{"formula": "Ta4Mo3", "sg": "I4/mmm, tetragonal", "xc": "r2SCAN", "reflectance (λ = 450 nm) [%]": 52, "reflectance (λ = 550 nm) [%]": 55, "reflectance (λ = 633 nm) [%]": 54, "reflectance (λ = 650 nm) [%]": 54}
{"formula": "Y6ZnS5", "sg": "C2/m, monoclinic", "xc": "r2SCAN", "reflectance (λ = 450 nm) [%]": 36, "reflectance (λ = 550 nm) [%]": 48, "reflectance (λ = 633 nm) [%]": 52, "reflectance (λ = 650 nm) [%]": 53}